Calculations on GaNbO4 (C2/m) with DFT (PBE) yield a magnetic moment of 0.00 μB/atom. Calculations on LuCdAl (Imma) with DFT (r2SCAN) yield a magnetic moment of 0.00 μB/atom. Calculations on monoclinic Cr4 H3 O8 (No. 8) with r2SCAN+U yield a magnetic moment of 0.73 μB/atom. With DFT (PBE), we obtain for orthorhombic Cl3 In1 (No. 36) a magnetic moment of 0.00 μB/atom. With r2SCAN+U, we obtain for monoclinic Fe9 Ga1 O16 Zn2 (No. 6) a magnetic moment of 1.25 μB/atom. Calculations on Ba3BiBr3 (Pm-3m) with r2SCAN+rVV10 yield a magnetic moment of 0.00 μB/atom. With DFT (r2SCAN), we obtain for KGaCr2O8 (C2/m) a magnetic moment of 0.00 μB/atom. Calculations on hexagonal Be3 Lu1 Os2 (No. 191) with DFT (r2SCAN) yield a magnetic moment of 0.00 μB/atom.